ωB97M-V/C-PCM//B3LYP-D4 gives the Ge-H cleavage reaction between the HF2⁻ anion and SiGe in aqueous media (cluster model: Ge(SiH3)3-H) (3 additional explicit water molecules, 1 M etchant, direct pathway without adduct formation) (remark: this method missed its lab check; the change with temperature is unreliable; ωB97M-V's barriers for Ge and SiGe are far above those from measured etch rates) a common logarithm of the transition-state theory (TST) rate per bond per second in 1 molar etchant at 80 °C of -10.0.
DFT-r2SCAN predicts that an O atom (bonded to 1 In and 2 Ga; 2.50 Å from the defect) at interstitial H (charge -1; as H on metal; nearest metals Ga at 1.8 Å, In at 2.0 Å, Ga at 2.8 Å, Ga at 3.0 Å and Ga at 3.2 Å) in amorphous In-Ga-Zn oxide (In:Ga:Zn = 2:3:1) (remark: not checked against measurements; a learned potential made the glass; usually not the lowest form at this charge; without the cell's charged background, about 0.2 eV higher per unit of positive charge; with the core hole its sign may differ) has an O 1s XPS binding energy shift (initial-state approximation) referenced to the mean of all O sites in the defect-free film of -0.12 eV and an initial-state chemical shift of the O 1s XPS binding energy from the same atom's defect-free value of -0.41 eV.
r²SCAN+rVV10 predicts that HBr adsorbed on dried amorphous SiO2, with strained, exposed Si and 1.4 free OH per nm² (coverage 0.69 per nm², intact) (remark: this method missed its lab check; one small patch, and a learned potential made the glass; the surface is metastable, as it has a lower form) has a ΔE_ads (negative means binding) of -0.46 eV.
RPBE on rescaled PBEsol geometries gives a free-standing (110) nanofilm (thickness 0.73 nm) of Co [Fm-3m, #225] (conduction along [1-10] at 300 K, 6 atomic planes thick) (remark: not checked against measurements) a ballistic-limit G/W (chemical potential shift Δμ = -0.2 eV) of 13.4 G₀/nm, a ballistic-limit G/W (chemical potential shift Δμ = -0.1 eV) of 13.1 G₀/nm, a ballistic-limit G/W (chemical potential shift Δμ = +0.1 eV) of 12.0 G₀/nm and a ballistic-limit G/W (chemical potential shift Δμ = +0.2 eV) of 12.8 G₀/nm.
ωB97M-V//ωB97X-D3(BJ) predicts that the gas-phase ligand exchange Pt(CH3)2(cod) + Si2H6 → PtH(CH3)(cod) + CH3SiH2SiH3 (cod: 1,5-cyclooctadiene) (remark: not checked against measurements; part of the path wasn't followed, so the barrier may be higher) has a ΔHTS (298 K, singlet, step 1 of 2, vs. separated reactants) of 51.3 kJ/mol.
HSE06 (relaxed in HSE06) + transition-state theory with r²SCAN prefactors gives an O vacancy in amorphous Ga-Zn oxide (Ga:Zn = 5:1) (mean over samples) (remark: a learned potential made the glass; not checked against measurements) a log₁₀(D / cm² s⁻¹) at 100 °C for EF = E_CBM, including trapping at q = 0 of -33.0, a log₁₀(D / cm² s⁻¹) at 200 °C for EF = E_CBM, including trapping at q = 0 of -26.1, a log₁₀(D / cm² s⁻¹) at 300 °C for EF = E_CBM, including trapping at q = 0 of -21.6 and a log₁₀(D / cm² s⁻¹) at 400 °C for EF = E_CBM, including trapping at q = 0 of -18.4.
RPBE//r²SCAN+rVV10 gives the etch step CHF3(g) → CHF2 (on 1 Rh) + F (on 1 Rh) (CHF3 breaking its C-F bond) on Rh(111) at zero adsorbate coverage (0.99 nm² surface cell) (remark: not checked against measurements; a lower path may exist; its electronic state is in doubt; r2SCAN+rVV10's magnetism here may be an artefact) an intrinsic activation energy (relative to the adsorbed reactant) of 2.00 eV, an energy of the transition state relative to the isolated reactants of 2.23 eV, a reverse barrier of 1.61 eV and a largest cumulative energy rise between any state and a later one on the reaction pathway of 2.23 eV.
RPBE//r²SCAN+rVV10 gives formerly bare RuO2(110) after exchanging 7.7 O per nm² for Cl at 2 Cl per O (1.18 nm² surface cell) (remark: a rebuilt layer, which a real surface needn't reach; its electronic state is in doubt) a work function of 6.63 eV and a Δφ vs. the unmodified surface of 1.27 eV.
r²SCAN+rVV10 predicts that Bi single atom on defective free-standing 1H-WSe2 monolayer with a four-atom vacancy (1 W + 3 neighbouring Se) cut from the upper side (adsorption minimum, atom coming from beneath the sheet) (remark: this method missed its lab check) has a height above the mid-plane of the sheet of -2.22 Å.
rev-vdW-DF2 gives the band of the Si-H stretch of SiH bonded to three Si (5 modes per cell) at the reacting site before the step Si-H* + SiMe3(NMe2) → Si-SiMe3* + HNMe2 on Si(111), with one H on each top Si atom (1.2 nm² cell) an intensity-weighted mean harmonic frequency of 2074 cm⁻¹.
PBE0-D3(BJ)//ωB97X-D3(BJ) predicts that the gas-phase dissociative electron attachment e⁻ + SiMe3(NMe2) → SiMe2(NMe2)⁻ + CH3 (remark: not checked against measurements) has a 0 K thermochemical limit for the reaction of 3.00 eV.
ωB97X-D3(BJ) predicts that gaseous TiCl3I⁺ (doublet, cation of: trichloroiodotitanium) has a charge on the Ti atom from Hirshfeld population analysis (HPA) of 0.47 e, a net charge on each Cl atom from Hirshfeld population analysis of 0.01 e, a charge on the I atom from Hirshfeld population analysis (HPA) of 0.50 e, a Hirshfeld Nα − Nβ for the Ti atom of -0.01, a lowest Hirshfeld spin population on a single Cl atom of 0.01 and a highest Cl Hirshfeld spin population of 0.08.
r²SCAN + one-dimensional multiphonon theory with HSE06 coupling gives an Al dopant on a Hf site in monoclinic HfO2 (spin state with total moment 1 μB for defect charge 0 and 0 μB for defect charge -1) (remark: the same atoms are lower as another defect; the host also self-traps holes; from an extrapolated curve; near or past the s-wave limit, so it only shows fast capture; such values missed their lab check badly, and real capture can be far faster) a hole trapping cross-section at 300 K, direct multiphonon mechanism, trap charge -1 before capture of 1.5e-14 cm².
transition-state theory on rev-vdW-DF2//r²SCAN+rVV10 predicts that the reaction SiH2(NEt2)2 → SiH(NEt2)2* + H* (SiH2(NEt2)2 = bis(diethylamino)silane) at a full inhibitor layer of (dimethylamino)trimethylsilane (bound by SiMe3(NMe2) → SiC5H14N* + ½ H2; 1.9 per nm²), less one molecule per cell, on bare (0001) face of ruthenium (1.57 nm² slab cell, gas phase at 10 Pa) (remark: not checked against measurements; the inhibitors move aside, over an unknown barrier; with estimated vibrations) has an Arrhenius activation energy of the reaction from the adsorbed state at 250 °C of 0.03 eV, a log10[k(250 °C)/s⁻¹] for the adsorbed precursor state reacting of 12.8, a base-10 logarithm of the reverse rate coefficient in s⁻¹ at 250 °C of 11.7 and a log10 of the reactive uptake coefficient at 250 °C of 0.0.
r²SCAN+rVV10 predicts that a neutral Sn atom on Si's site in 4H-SiC(11-20) covered by adsorbed hydrogen (1.07 nm² supercell) has a change in the cell's outward dipole (with Sn in the top atomic layer, from the slab with Sn in the fifth atomic layer) of 0.05 e Å, a change in the cell's outward dipole (with Sn in the second atomic layer, from the slab with Sn in the fifth atomic layer) of 0.03 e Å, a change in the cell's outward dipole (with Sn in the third atomic layer, from the slab with Sn in the fifth atomic layer) of 0.00 e Å and a change in the cell's outward dipole (with Sn in the fourth atomic layer, from the slab with Sn in the fifth atomic layer) of 0.01 e Å.
DFT-HSE06 gives F-for-O substitution in a monoclinic HfO2(010) stack with TiN(001) electrodes on both sides and 7.5 extra O per nm² (within the monoclinic HfO2 layer, d = 7.4 Å from the electrode's outermost plane, interface 1, 3 Hf neighbours, 9.4×10¹³ cm^-2) (remark: one site in one model) a defect charge state in electronic equilibrium with the electrode of 1 e, a number of electrons transferred from the defect to the electrode (Bader) of 0.38, a closest-neighbor bond length of the F atom, to Hf of 2.15 Å and a Q_Bader(F) of -0.82 e.